DFT results

We ran r2SCAN on cubic CrBa2H6 (Fm-3m) and found that its interband ε2 (0.5 eV) is 5.6, its interband ε2 (0.75 eV) is 7.8, its interband ε2 (1 eV) is 4.5, its interband ε2 (1.25 eV) is 2.1, its interband ε2 (1.5 eV) is 2.9 and its interband ε2 (2 eV) is 0.69.
When tetragonal InTl4Y5 (P4/mmm) is calculated with r2SCAN, the net spin moment (with spin-orbit coupling) is 0.07 μB per formula unit.
We ran r2SCAN on monoclinic ZnSrB2O5 (C2) and found that its mean Bader charge (Sr) is 1.68 e, its mean Bader charge (Zn) is 1.35 e, its mean Bader charge (B) is 2.41 e and its mean Bader charge (O) is -1.57 e.
We ran r2SCAN+rVV10 on monoclinic C4H9CuNO3 (P21/c) and found that its shear modulus is 8.2 GPa, its Young's modulus is 21.6 GPa, its Poisson ratio is 0.32, its density is 2.07 g/cm³, its hydrostatic bulk modulus is 18.0 GPa and its universal anisotropy index is 1.6.
When orthorhombic LaNaP2O7 (Pnma) is calculated with r2SCAN, the distance to the next valence band is 0.00 eV.
When Ni8Sn2Ge (Immm) is calculated with r2SCAN, the electrons per atom (filled shells, Ni 3d) is 8.9, the band centre from the Fermi level (filled shells, Ni 3d) is -1.79 eV, the electrons per atom (filled shells, Sn 5s) is 1.4, the band centre from the Fermi level (filled shells, Sn 5s) is -8.73 eV, the electrons per atom (filled shells, Sn 5p) is 3.1 and the band centre from the Fermi level (filled shells, Sn 5p) is -4.24 eV.
When trigonal FrP3O8 (P-3) is calculated with r2SCAN, the elastic constant (C11) is 151 GPa, the elastic constant (C12) is 13.0 GPa, the elastic constant (C13) is 25.9 GPa, the elastic constant (C33) is 64.7 GPa, the elastic constant (C44) is 29.6 GPa and the elastic constant (C14) is -6.6 GPa.
We ran r2SCAN on hexagonal In2CuZr6 (P-62m) and found that its nearest neighbours (Zr–Cu) is 2.68 Å and its nearest neighbours (Zr–In) is 3.04 Å.